DFT results

formula; space group; case; method; remark; result
HfZr₂NbO₈ (hafnium zirconium niobium oxide); No. 25; biaxial ε∥ = +3.6%, (001) plane; GGA-PBE; -; "E_strained − E_unstrained 46.36 meV/atom; mean in-plane stress σ∥ (positive = tensile) 17.70 GPa"
TiSiO₄; No. 3; -; DFT-LDA; doubtful; harmonic mean of the directional hole effective masses 2.109 m_e